* one adsorbed W atom on a (110)-oriented Cu substrate compressed by 3% along both in-plane directions: r²SCAN+rVV10 (remark: the adatom is metastable, as it's lower once it enters or rearranges the surface; the adatom is partly embedded, or the surface buckles under it) adatom–Cu bond length (shortest) at the most stable site 2.45 Å, elevation above the unadsorbed surface's outermost atom at the energetically lowest site 0.70 Å, Bader charge q in the most favorable site 0.43 e, absolute Hirshfeld spin moment of the adatom at its most stable site 1.99 μ_B